First-principles data

crystal, space group, system, method, remark, κ_lat at room temperature with boundary scattering (L = 20 nm) [W/m-K], κ_lat at room temperature with boundary scattering (L = 100 nm) [W/m-K], κ_lat at room temperature with boundary scattering (L = 1000 nm) [W/m-K]
4H-SiC, P63mc, "Ir on C's site, 4H polytype, quasi-cubic (k) C site, charge +1, no free-carrier scattering, 1e20 defects/cm³, averaged over directions", r2SCAN + T-matrix and Boltzmann transport, this method missed its lab check on dopants that give free carriers; the defect's scattering is probably a little low, 24.7, 53.4, 87.1